Calculated properties

According to non-SCC DFTB (tight binding), rock-salt CSi (#225) has an energy relative to the R3m phase of 896.7 meV atom⁻¹.